Simulation summary

Rh(111)/Pca2_1-Hf₀.₅Zr₀.₅O₂(111)/Rh(111) junction in short circuit, 6 cation planes thick, ordered alloy, fcc Rh strained to fit the film, abrupt single-domain model, polarization counted from cubic fluorite, with 1/2 O added for each outermost cation at its top interface, polarized toward the top interface by RPBE on r2SCAN+rVV10 geometries (remark: not checked against measurements) => shift in the top-electrode electron injection barrier, referenced to the stoichiometric interface 0.62 eV
wurtzite ZnO (P63mc), Ag on Zn's site next to In on Zn's site, in its lowest form at each charge by r2SCAN meta-GGA (remark: not checked against measurements) => relaxation volume ΔV_rel of the 0 charge state 14.6 Å^3, strain derivative of the formation energy in charge state 0 under tensile biaxial strain in the (001) plane -152 meV/%, strain sensitivity of the defect formation energy under [100] uniaxial tensile stress, signed minimum over orientations (q = 0) -42 meV/%, highest slope of formation energy vs. tensile strain among defect orientations, uniaxial stress along [100], charge 0 -39 meV/%
rutile SnO2 (P42/mnm), Rh on Sn's site, charge +1, spin 1, about D2h symmetry, nucleus: O with 1 Rh at 1.95 Å and 2 Sn at 2.14 Å, 1.95 Å from the atom with the most spin, mean of 2 alike by DD-PBE0 on HSE06 geometries => ¹⁷O A_iso -4.89 MHz, anisotropic ¹⁷O hyperfine coupling constant b (A∥ = a + 2b) -9.06 MHz, Voronoi spin population of the atom 0.142 electrons
HCOOH* → COOH* + H* on Rh(111) with 2.5 Me-amd per nm², 1.57 nm² cell, Me-amd: N,N'-dimethylacetamidinate by RPBE//rev-vdW-DF2 (remark: not checked against measurements) => ΔrE for separately adsorbed species -0.18 eV
hydroxylated α-cristobalite SiO₂(101) (4.9 OH/nm², single silanols), etch step (*O)3SiF + H2O(g) → (*O)2SiF(OH) + *OH (H2O breaking the Si-O back bond; biaxially strained by +4%), 1.76 nm² supercell by transition-state theory on rev-vdW-DF2//r2SCAN+rVV10 (remark: r2SCAN+rVV10 missed its lab check on barriers; a higher saddle may lie on the way; the reference surface relaxed to a lower form) => log10(r/s⁻¹) for barrier crossing per vacant site from the gas at 1 Torr and 25 °C -11.5, log10(r/s⁻¹) for barrier crossing per vacant site from the gas at 1 Torr and 250 °C -5.7, log10(r/s⁻¹) for barrier crossing per vacant site from the gas at 1 Torr and 600 °C -2.5, common logarithm of the rate coefficient in s⁻¹ for crossing the barrier from the adsorbed state at 25 °C -10.3, common logarithm of the rate coefficient in s⁻¹ for crossing the barrier from the adsorbed state at 250 °C -0.6, common logarithm of the rate coefficient in s⁻¹ for crossing the barrier from the adsorbed state at 600 °C 4.6
the gas-phase protolysis W(OH)2Cl3 + H2O → W(OH)3Cl2 + HCl by CCSD(T)//ωB97X-D3(BJ) (remark: the same calculation in ωB97M-V missed its lab check on activation energies; the saddle lies below the separated products; strong spin-orbit coupling is left out; its basis overbinds saddles with such heavy atoms, so the barrier is probably too low) => Δ‡H at 298 K (doublet PES, referenced to separated reactants) 4.2 kJ mol⁻¹
bare (110) face of In₀.₅Ga₀.₅As, O atom (bonded to 2 H, and to Ga of the surface) of intact adsorbed H2O, at a coverage of 0.69/nm² by r2SCAN ΔSCF on r2SCAN+rVV10 geometries (remark: not checked against measurements; the alloy is an ordered stand-in) => oxygen 1s core-electron binding energy shift (ΔCEBE) from O bonded to 2 H in gaseous H₂O -1.40 eV, O 1s CLS in the initial-state approximation, relative to O bonded to 2 H in an isolated H₂O molecule 2.08 eV, screening term in ΔEB(O 1s) relative to O bound to 2 H in H₂O(g) -3.48 eV
W(NH₂)₃F₃···NH₃ precursor complex on the gas-phase protolysis pathway to W(NH₂)₄F₂ + HF, singlet spin state by ωB97X-D3(BJ) => tungsten–fluorine distance for the bond that the reaction cleaves 1.95 Å, W-F MBO (bond broken on reaction) 0.82, hydrogen–nitrogen distance for the bond that the reaction cleaves 1.01 Å, H-N MBO (bond broken on reaction) 0.96, W–N distance (bond formed in the reaction) 2.32 Å, W-N Mayer bond order (bond formed by the reaction) 0.45
Co(NO)(ads) → Co(ads) + NO(ads) on CoSi₂(110) with mixed Co/Si termination by harmonic transition-state theory on r2SCAN+rVV10//rev-vdW-DF2 (remark: the same calculation in rev-vdW-DF2 missed its lab check on barriers) => log10 of the forward rate constant in s⁻¹ at 200 °C 8.9, log10 of the forward rate constant in s⁻¹ at 300 °C 9.7, log10 of the forward rate constant in s⁻¹ at 400 °C 10.4, log10 of the reverse reaction rate per site in s⁻¹ at unit coverages and 300 °C 5.2
6-layer stack of BN in Ab Ca Ab Ca Ab Bc stacking, anion positions in capital letters, lowest atomic plane first by rev-vdW-DF2 (remark: not checked against measurements) => average electrostatic potential at the atoms of layer 2 relative to those of layer 1 (layers numbered from the bottom) -102.8 mV, average electrostatic potential at the atoms of layer 3 relative to those of layer 2 (layers numbered from the bottom) 132.0 mV, average electrostatic potential at the atoms of layer 4 relative to those of layer 3 (layers numbered from the bottom) -130.8 mV, average electrostatic potential at the atoms of layer 5 relative to those of layer 4 (layers numbered from the bottom) 134.7 mV, average electrostatic potential at the atoms of layer 6 relative to those of layer 5 (layers numbered from the bottom) 108.0 mV
hafnium zirconate (Pc, No. 7), defect pair of a tungsten-on-hafnium substitution and an yttrium-on-hafnium substitution, polar orthorhombic phase, Hf and Zr in alternate (001) planes, charge 0, spin 1/2, about C1 symmetry, nucleus: W with 7 O at 1.89 to 2.25 Å, part of the defect and with the most spin by r2SCAN on HSE06 geometries (remark: transition-metal guests' couplings missed their lab check; the orbital term is left out, and may be large; the isotropic part lacks core polarization; in a test radical the isotropic part was over 25% off the all-electron value) => axial hyperfine parameter b for ¹⁸³W (with A∥ = a + 2b) -29.1 MHz
vanadium aluminium carbide (P6₃/mmc, No. 194), migration of the iridium interstitial by r2SCAN meta-GGA => transition-state iridium magnetic moment 0 Bohr magnetons, defect relaxation volume in the saddle-point configuration 19.0 Å^3, shortest Ir-Al interatomic distance at the saddle point 2.21 Å, shortest Ir-V interatomic distance at the saddle point 2.56 Å
amorphous 4:1:1 indium-gallium-zinc oxide, In atom (bonded to 6 O; 3.77 Å from the defect) at an O vacancy with one H 3.6 Å away (charge -1; as H on metal; the missing O was bonded to 2 In, 1 Ga and 1 Zn; the metals nearest to the vacant site are Zn at 1.8 Å, In at 1.8 Å, Zn at 2.5 Å, In at 2.7 Å and In at 3.5 Å) by r2SCAN meta-GGA (remark: not checked against measurements; a learned potential made the glass; it may ionize in a larger cell; metals trap two of the electrons, and in HSE06 such forms are almost never as stable as charge +1; without the cell's charged background, about 0.2 eV higher per unit of positive charge; with the core hole its sign may differ) => initial-state ΔBE(In 1s) vs. the In mean in the defect-free film -0.09 eV, initial-state chemical shift of the In 1s XPS binding energy from the same atom's defect-free value 0.06 eV
adsorbate-free Cu(110), surface Cu atom (bonded to 7 Cu, and to C of the adsorbate; 0.1 Å above the adsorbate-free surface's top heavy atom; one of 2 alike) beside the adsorbed product of the step ZnEt2 → ZnEt* + Et*, at a coverage of 0.93/nm² by r2SCAN ΔSCF on r2SCAN+rVV10 geometries (remark: its lab check passed, but had no case like this; the product may have lower forms) => Cu 2p3/2 core-level binding energy relative to EF (calibrated against one experimental peak) 932.49 eV, XPS chemical shift of Cu 2p3/2 from the substrate component -0.31 eV, Cu 2p3/2 CLS in the initial-state approximation, relative to the substrate peak -0.38 eV, ΔBE_final(Cu 2p3/2) vs. substrate peak 0.07 eV
amorphous 1:3:6 indium-gallium-zinc oxide, O atom (bonded to 3 In at 2.09 to 2.28 Å), quenched, defect-free, sample ID 8 by HSE06 on r2SCAN geometries (remark: such values missed their lab check; a learned potential made the glass) => ¹⁷O quadrupolar coupling constant C_Q 5.62 MHz
amorphous In-Ga-Zn oxide (In:Ga:Zn = 5:1:6), O atom (bonded to 3 In and 1 Zn; 2.98 Å from the defect) at an O vacancy (charge 0; the missing O was bonded to 3 In and 1 Zn; nearest metals Zn at 1.6 Å, In at 2.1 Å, In at 2.3 Å, In at 2.8 Å and In at 2.9 Å) by r2SCAN meta-GGA (remark: such values missed their lab check; a learned potential made the glass) => ¹⁷O quadrupolar coupling constant C_Q -2.32 MHz, quadrupolar asymmetry parameter ηQ 0.62
MoF₆* dissociation into MoF₅* and F* on Si-terminated Mo₃Si(110) with 17.7 preadsorbed Mo atoms per nm², 1.35 nm² surface supercell by harmonic transition-state theory on rev-vdW-DF2 (remark: this method missed its lab check on clean surfaces' barriers; no saddle, as the path falls straight to the products; may be too fast, as any rise to the separated fragments isn't counted) => log10 of the probability of reaction per surface impingement from the gas at 300 °C 0.0
charge-compensated Al/Gd co-doped polar orthorhombic Hf₀.₅Zr₀.₅O₂ (Pca2_1) with Al on 3.12% and Gd on 3.12% of cation sites and vacancies on 1.56% of O sites, no applied stress, one quasirandom Hf₁₅Zr₁₅AlGdO₆₃ supercell, single-domain homogeneous reversal by way of the T phase (P4_2/nmc) by DFT-LDA (remark: the same calculation in r2SCAN+rVV10 missed its lab check; real films switch at far lower fields) => theoretical intrinsic coercivity from the steepest slope of the polarization-reversal path, forward 8.9 MV/cm, intrinsic coercive field from max. dE/dP along the path, backward switching 8.7 MV/cm
amorphous InGaO_x (In/Ga = 3/1), Ga atom (bonded to 4 O; 3.92 Å from the defect) at an O vacancy (charge 0; the missing O was bonded to 3 In; nearest metals In at 1.6 Å, In at 2.2 Å, In at 2.6 Å, In at 2.8 Å and Ga at 3.0 Å) by HSE06 on r2SCAN geometries (remark: such values missed their lab check; a learned potential made the glass) => gallium-71 quadrupolar coupling C_Q 11.7 MHz
amorphous InGaO_x (In/Ga = 1/1), O atom (neighbours Ga at 1.82 Å (which has 4 O), Ga at 1.89 Å (4 O), In at 2.18 Å (6 O); 3.84 Å from the defect) at an O vacancy holding one H (charge +1; as H on metal; the missing O was bonded to 1 In and 2 Ga; nearest metals Ga at 1.6 Å, In at 2.2 Å, Ga at 2.8 Å, In at 3.4 Å and Ga at 3.6 Å) by LAK ΔSCF on r2SCAN geometries (remark: not checked against measurements; a learned potential made the glass; includes a lasting rearrangement of the glass; without the cell's charged background, about 0.2 eV higher per unit of positive charge) => O 1s XPS binding energy shift vs. the mean over O atoms in the defect-free film -0.16 eV
NH* dissociation to H* and N* on the Ir(100) surface by optB88-vdW//rev-vdW-DF2 (remark: not checked against measurements) => ΔrE for separately adsorbed species 0.30 eV
amorphous form of In₂O₃, O atom (bonded to 3 In; 3.03 Å from the defect) at interstitial H (charge -1; as H on metal; nearest metals In at 1.9 Å, In at 2.0 Å, In at 2.8 Å, In at 3.0 Å and In at 3.3 Å) by HSE06 on r2SCAN geometries (remark: such values missed their lab check; a learned potential made the glass; usually not the lowest form at this charge) => ¹⁷O quadrupolar coupling constant C_Q 5.66 MHz
interstitial H in a non-crystalline In-Ga-Mg mixed oxide (In:Ga:Mg = 1:1:1 by moles of metal) by r2SCAN meta-GGA (remark: a learned potential made the glass; the activation energy is too high, to judge by measurements on In-Ga-Zn oxides) => standard deviation across samples of the long-range diffusion barrier starting from the lowest-energy site, charge +1 0.29 eV
Pd2Si (P-62m), interstitial Na by RPBE on r2SCAN geometries (remark: not checked against measurements) => solution energy of Na relative to bulk Na 1.10 eV
first transition state in the aqueous oxidation of the Si-Si bond of Si(NH2)3-SiH3 (a cluster model of silicon-rich nitride) by HO2⁻, 3 further explicit waters, etchant at 1 mol/L, multistep oxidation; at this point: Si-O forms by B3LYP-D4/C-PCM => Si–Si(leaving group) distance 2.351 Å, magnitude of the imaginary wavenumber 89 cm⁻¹, r(Si–O, forming) 2.369 Å, entering group–reaction centre–leaving group angle 81 degrees
hydroxylated anatase TiO₂(001) at a terminal OH coverage of 4.7 nm⁻², N atom (in C6H16N2Ti; bonded to 2 C and Ti; one of 2 alike) of the adsorbed product of the step O-H* + O-Ti(NEtMe)3* → (O)2Ti(NEtMe)2* + HNEtMe (earlier: Ti(NEtMe)4 binds at O-H and loses NEtMe as HNEtMe), at a coverage of 0.78/nm² by HSE06 ΔSCF on r2SCAN+rVV10 geometries (remark: not checked against measurements; the real surface's full reconstruction is left out; the product may have lower forms) => core-level N 1s binding-energy shift (relative to N bonded to 2 C and Ti in gaseous Ti(NEtMe)4) 0.47 eV
diamond cubic elemental silicon, defect pair of a gold substitutional and a sulfur substitutional, charge +1, spin 1, about C3v symmetry, nucleus: Si with 4 Si at 2.34 to 2.36 Å, 3.85 Å from the atom with the most spin, mean of 6 alike by DD-PBE0 on HSE06 geometries (remark: the ground state is unsure; the isotropic part lacks core polarization) => ²⁹Si isotropic hyperfine coupling constant -7.69 MHz, axial component b of the ²⁹Si hyperfine tensor (A∥ = a + 2b) -2.14 MHz
amorphous InZnO_x (In/Zn = 1/1), O atom (bonded to 2 In and 2 Zn; 2.76 Å from the defect) at an O vacancy with one H 3.6 Å away (charge -1; as H on metal; the missing O was bonded to 1 In and 3 Zn; the metals nearest to the vacant site are In at 2.0 Å, Zn at 2.1 Å, In at 2.4 Å, In at 2.6 Å and Zn at 3.1 Å) by r2SCAN meta-GGA (remark: not checked against measurements; a learned potential made the glass; it may ionize in a larger cell; metals trap two of the electrons, and in HSE06 such forms are almost never as stable as charge +1; without the cell's charged background, about 0.2 eV higher per unit of positive charge; with the core hole its sign may differ) => initial-state ΔBE(O 1s) vs. the O mean in the defect-free film 0.23 eV, initial-state chemical shift of the O 1s XPS binding energy from the same atom's defect-free value 0.01 eV
amorphous InGaO_x (In/Ga = 1/2), O atom (bonded to 4 Ga at 1.97 to 2.06 Å), quenched, defect-free, sample ID 5 by r2SCAN meta-GGA (remark: such values missed their lab check; a learned potential made the glass) => ¹⁷O quadrupolar coupling constant C_Q 2.21 MHz, quadrupolar asymmetry parameter ηQ 0.74
SiH₄* → SiH₃* + H* on NbSi₂(101̄2), Si-terminated, 3.9 N(CH₃)₂ nm⁻² precoverage, 1.53 nm² surface supercell by r2SCAN+rVV10//rev-vdW-DF2 (remark: the same calculation in rev-vdW-DF2 missed its lab check on clean surfaces' barriers; the layer rearranges into a higher form than its reference, and a lower one may exist; it may split as it lands) => barrier height from the adsorbed reactant to the transition state 0.00 eV
Ru_Si substitutional defect at the coincidence-site interface of tetragonal-phase WSi₂(110) and Ti-terminated TiN(111), solute coverage 1 atom per 0.71 nm², 4:9 coincidence cell, 0.2° rotation, TiN strained 1.2% and 0.4% by RPBE (remark: the same calculation in r2SCAN missed its lab check; an idealized interface, with no sites tried inside the TiN; the conductor would break within itself first) => Δ(2γ_int) per solute atom in the Rice-Wang model, solute on the TiN fracture surface (negative = embrittling) 0.63 eV
amorphous GaZnO_x (Ga/Zn = 5/1), Ga atom (bonded to 5 O; 3.91 Å from the defect) at interstitial H (charge -1; as a hydroxyl; nearest metals Ga at 2.5 Å, Ga at 2.5 Å, Ga at 2.5 Å, Zn at 2.6 Å and Ga at 3.2 Å) by LAK on r2SCAN geometries (remark: such values missed their lab check; a learned potential made the glass; metals trap two of the electrons) => gallium-71 quadrupolar coupling C_Q -6.9 MHz